DFT results

Compound	Space group	System	Method	Remark	Result
HN(CH3)2* → N(CH3)2* + H* on Si/Ti-terminated Ti5Si3(0001)	-	-	rev-vdW-DF2	this method missed its lab check; the program warned about an electronic state	transition-state energy relative to the adsorbed reactant 0.74 eV; transition-state level on the energy profile, with the gas-phase reactant as zero -0.68 eV
monoclinic HfO2	P21/c, monoclinic	S_{O}-Ta_{Hf} complex, charge 0, spin 1/2, on the O site with 3 Hf at a mean 2.08 Å, about C1 symmetry, nucleus: Hf with 7 O at 2.04 to 2.24 Å, 3.35 Å from the atom with the most spin	PBEsol on HSE06 geometries	-	net spin within the atom's Voronoi cell 0.020 electrons
InP	F-43m	P vacancy at the In core of the 30° Shockley partial, Burgers vector 1/6⟨112⟩, line along ⟨110⟩, glide plane (111), core structure: glide set, with its core atoms paired along the line, one defect per 16.7 Å of line	r²SCAN	this method missed its lab check in Si; the core shifts or is rebuilt, so it depends on the defects' spacing; includes the potential of a charged line, which depends on the cell	dislocation binding energy for a Fermi level 0.56 eV above the valence band maximum, positive if attractive 1.09 eV; dislocation binding energy for a Fermi level 1.01 eV above the valence band maximum, positive if attractive 1.00 eV
corundum (Al2O3)	-	C_{Al}-La_{Al} complex, charge -2, C1 symmetry, local vibrational mode: the highest of 2	r²SCAN	-	fraction of the mode's kinetic energy localized on the defect's C atom 0.53; modal KE fraction (O neighbour, 1.41 Å from defect C) 0.33; modal KE fraction (O neighbour, 1.45 Å from defect C) 0.08; angle between the c axis and the displacement of the defect C atom 56 deg
quartz (SiO2)	P3221, trigonal	B_{Si}-S_{O} complex, charge 0, spin 1/2, about C1 symmetry, nucleus: O with 1 B at 1.37 Å and 1 Si at 1.60 Å, 2.96 Å from the atom with the most spin	PBEsol on HSE06 geometries	-	isotropic hyperfine parameter a for ¹⁷O -2.93 MHz; axial component of the ¹⁷O hyperfine tensor, (A∥ − A_iso)/2 -5.29 MHz; ¹⁷O NQCC -5.97 MHz; net spin within the atom's Voronoi cell 0.034 electrons
rhombohedral BaTiO3	R3m, rhombohedral	Ag_{i}	HSE	a lower state may be missing; less sure for a partly filled d or f shell; the host's gap is unsure; this method missed its lab check	(3+/2+) level relative to the valence band maximum 1.54 eV; (3+/2+) level's depth below the conduction band minimum 2.62 eV; (2+/+) level relative to the valence band maximum 1.93 eV; (2+/+) level's depth below the conduction band minimum 2.23 eV
Cl on O's site in amorphous In-Ga-Zn oxide (In:Ga:Zn = 1:1:4)	-	at an O site originally bonded to Zn at 1.97 Å, Zn at 1.97 Å, In at 2.08 Å, In at 2.48 Å	DD-PBE0	a learned potential made the glass; not checked against measurements; one site in one model; includes a lasting rearrangement of the glass	Fermi level, counted upwards from the conduction band minimum, at which the ion takes two electrons and parts into a neutral O vacancy and a distant ion (charge +1) -0.04 eV
reaction Sc(MeCp)2* + H* → Sc(MeCp)* + MeCpH* on Sc/Si-terminated ScSi(010) (axes c < a < b)	-	MeCpH: 1-methylcyclopentadiene	r2SCAN+rVV10//rev-vdW-DF2	this method puts whole depositions too far uphill	reaction energy for separately adsorbed reactants and products 1.87 eV
aqueous reaction with reactants Br2 and Se(GeH3)(GeH2OH) and products SeBr(GeH3) and GeH2Br(OH)	-	un-ionized molecules at 1 M in pure water, without explicit solvation	PBE0-D3(BJ)/SMD//B3LYP-D4	checked against only a few measurements	free energy of reaction ΔGr (T = 25 °C) -98.6 kJ/mol
amorphous Ga2O3	-	O atom (bonded to 3 Ga; 3.06 Å from the defect) at an O vacancy (charge 0; the missing O was bonded to 3 Ga; nearest metals Ga at 1.5 Å, Ga at 1.6 Å, Ga at 2.1 Å, Ga at 3.2 Å and Ga at 3.4 Å)	HSE06 on r2SCAN geometries	such values missed their lab check; a learned potential made the glass	¹⁷O quadrupole coupling C_Q (eQV_zz/h) 6.11 MHz
the gas-phase oxidative addition RhCl(PF3) + CH3OH → RhH(CH3O)Cl(PF3)	-	-	ωB97X-D3(BJ)	-	q_Hirshfeld(Rh) in the first reactant 0.35 e; length of the oxygen–hydrogen bond that reacts in the second reactant 0.96 angstrom; MBO(O–H) for the reacting bond in the second reactant 0.98; Hirshfeld charge of the oxygen atom in the second reactant -0.26 e
Ta2C	P-3m1	Cl migration by the interstitial mechanism, at rest Cl takes a site of C and pushes that atom out, in the fastest direction, within the (001) plane	r2SCAN+rVV10 + harmonic transition-state theory on rescaled r2SCAN geometries and vibrations	not checked against measurements; the lowest interstitial has a host atom off its site, which may take a high barrier to reach; in the undisturbed crystal it would dissolve less, bind to vacancies more strongly and perhaps move faster; one saddle of the network is mostly a move of host atoms, with an assumed prefactor; one hop wasn't confirmed by a DFT saddle, so a barrier may be higher; most of the impurity would be trapped at vacancies, so a measured diffusivity would be lower; reaching this path from the most stable site may cost more	common logarithm of the diffusion constant in m² s⁻¹ at 100 °C -39.9; common logarithm of the diffusion constant in m² s⁻¹ at 400 °C -25.5; common logarithm of the diffusion constant in m² s⁻¹ at 800 °C -18.8; effective activation energy of diffusivity, −kB d(ln D)/d(1/T), at 400 °C 2.39 eV; base-10 logarithm of the Arrhenius prefactor for diffusion in m²/s at 400 °C -7.6